First-principles data

PBE+D3(BJ) run on V2S2SeTe (P3m1), Sc substituting for V (next to 3 Se and 3 Te), 25% Sc finished: density of states within about 0.4 eV of the Fermi level = 0.545 states/eV per atom, spin polarisation near the Fermi level = -23.34 %, net spin moment of the cell = 2.388 μB, largest spin moment on one atom = 0.888 μB
PBE run on MoSSe, chlorine dopant on a selenium site (ClSe) in a sheet, 14.3% Cl-doped finished: net spin moment of the cell = 1 μB, largest spin moment on one atom = 0.200 μB